With LDA (VWN), we obtain for TaNb3N4 (space group C2) (C2 order with 38% unlike pairs) (remark: doubtful: it includes the strain energy of another functional's geometry) a ΔE relative to the C2 ordered structure (50% unlike pairs) of -0.165 meV/atom.